Computed values

DFT (r2SCAN) predicts that Sr8Fe3N8 (C2/m, #12) has a mean Bader atomic volume of strontium of 19.0 Å³, a mean Bader atomic volume of iron of 19.8 Å³ and a mean Bader atomic volume of nitrogen of 18.3 Å³.
DFT (r2SCAN) predicts that NpAm2O6 (P-3m1, #164) has a magnitude of the Np spin magnetic moment with spin-orbit coupling of 2.10 μB, a magnitude of the Am spin magnetic moment with spin-orbit coupling of 4.80 μB and a total spin mag. moment incl. SO coupling of 12.55 μB per formula unit.